First-principles data

Compound  Space group  System  Functional  Remark  top zone-centre optical mode [cm^-1]
RbLaIn2Cl6  R3, No. 146  +1.6% (10-10) biaxial strain  PBEsol  without LO-TO splitting  239